Calculated properties

Q: What does r2SCAN give for hexagonal Nb₄C₂PS [P-6m2]?
A: The mean Bader charge on niobium atoms is 1.57 e, the mean Bader charge on carbon atoms is -1.87 e, the mean Bader charge on phosphorus atoms is -1.28 e and the mean Bader charge on sulfur atoms is -1.25 e.

Task: estimate the r2SCAN result for triclinic Lu₄Hf₃O₁₂ [P-1].
Answer: mean Bader charge on lutetium atoms 2.21 e, mean Bader charge on hafnium atoms 2.71 e and mean Bader charge on oxygen atoms -1.41 e

Q: What does r2SCAN give for monoclinic Pb₃(SeO₃)₂Cl₂ [C2/c]?
A: The mean Bader charge on lead atoms is 1.47 e, the mean Bader charge on selenium atoms is 2.03 e, the mean Bader charge on chlorine atoms is -0.72 e and the mean Bader charge on oxygen atoms is -1.17 e.

Task: estimate the r2SCAN+U result for monoclinic Y₂NiRhO₆ [P2₁/c].
Answer: mean Bader charge on yttrium atoms 2.25 e, mean Bader charge on nickel atoms 1.33 e, mean Bader charge on rhodium atoms 1.54 e and mean Bader charge on oxygen atoms -1.23 e

Q: What does r2SCAN give for cubic Tb₄PdGa₁₂ [Im-3m]?
A: The mean Bader charge on terbium atoms is 1.41 e, the mean Bader charge on palladium atoms is -0.84 e and the mean Bader charge on gallium atoms is -0.40 e.

Task: estimate the r2SCAN+rVV10 result for RaP3 [P21/c].
Answer: mean Bader charge on radium atoms 1.45 e and mean Bader charge on phosphorus atoms -0.48 e

Task: estimate the r2SCAN+U result for RbCaNpCl6 [P-31c].
Answer: mean Bader charge on rubidium atoms 0.90 e, mean Bader charge on calcium atoms 1.60 e, mean Bader charge on neptunium atoms 2.12 e and mean Bader charge on chlorine atoms -0.77 e

Task: estimate the r2SCAN result for La2InF2 [I4/mmm].
Answer: mean Bader charge on lanthanum atoms 1.69 e, mean Bader charge on indium atoms -1.68 e and mean Bader charge on fluorine atoms -0.85 e

Task: estimate the r2SCAN result for triclinic BaBeP₂O₇ [P-1].
Answer: mean Bader charge on barium atoms 1.71 e, mean Bader charge on beryllium atoms 1.78 e, mean Bader charge on phosphorus atoms 3.88 e and mean Bader charge on oxygen atoms -1.61 e

Task: estimate the r2SCAN result for orthorhombic Ca₃Pt₂Zn₉ [Immm].
Answer: mean Bader charge on calcium atoms 1.38 e, mean Bader charge on platinum atoms -1.27 e and mean Bader charge on zinc atoms -0.18 e

Task: estimate the r2SCAN+rVV10 result for CrMoS4 [P-6m2].
Answer: mean Bader charge on chromium atoms 1.30 e, mean Bader charge on molybdenum atoms 1.30 e and mean Bader charge on sulfur atoms -0.65 e

Task: estimate the r2SCAN result for trigonal YScAu₂Si₂ [P3m1].
Answer: mean Bader charge on yttrium atoms 1.76 e, mean Bader charge on scandium atoms 1.64 e, mean Bader charge on gold atoms -1.46 e and mean Bader charge on silicon atoms -0.24 e